Computed values

PET-OMAD-S (machine-learned potential) predicts that Ta2W3Ga (space group Cmmm) has a formation energy of 0.08 eV/atom.
DFT-PBEsol gives Ni6In2Sn4BiSb (space group P1) a formation energy of -0.22 eV/atom.
DFT-HSE06 predicts that KNbO3 (space group Amm2) (at 10 GPa) has a calculated band gap of 3.22 eV.
DFT-PBEsol gives hcp Li (space group P63/mmc) a density of 0.574 g/cm³, a mean distance to the nearest neighbour of 3.047 Å, a lattice constant a of 3.047 Å, a lattice constant c of 4.991 Å and a shortest distance from Li to another atom of 3.047 Å. Experiment gives Li (P63/mmc) a density of 0.544 g/cm³ (hcp, 78 K, X-ray diffraction) and a = 3.111 Å (alpha, hcp (Mg type), below 72 K).
PET-MAD-S 1.6 (machine-learned potential) predicts that orthorhombic Pd2Pt6Si (space group Immm, no. 71) (uniaxial strain ε = -1.5% along [010]) has an energy relative to the unstrained cell of 1.389 meV/atom and a uniaxial stress, positive in tension of -2.124 GPa.
HSE12s predicts that trigonal ordered In0.5Ga0.5As (space group P3m1, no. 156) has a calculated smallest direct gap of 0.538 eV. Experiment gives In0.5Ga0.5As (alloy, F-43m) a band gap of 0.81 eV.
SevenNet-0 (machine-learned potential) predicts that orthorhombic Co20Cu2FeMn (space group Amm2, no. 38) has a bulk modulus of 146 GPa.
DFT-r2SCAN gives AlMo (space group C2/m) a formation energy of -0.17 eV/atom.
SCAN gives tetragonal Mn2Zn3Zr (space group P4/mmm, no. 123) a density of states within about 0.4 eV of the Fermi level of 0.500 states/eV per atom and a largest spin moment on one atom of 3.930 μB.
DFT-HSE06 gives monoclinic ordered ZnS0.4Se0.2Te0.4 (space group Cm, no. 8) a formation energy of -0.76 eV/atom.
HSE06+D3(BJ) gives monoclinic C3H5N5 (space group P21/c, no. 14) (at 4 GPa) a lowest optical phonon at the zone centre (negative if imaginary) of 40.53 cm⁻¹.
PET-OMat-S (machine-learned potential) gives WMn2GaB4 (space group Pmmm) a lowest optical phonon at the zone centre (negative if imaginary) of 93.53 cm⁻¹.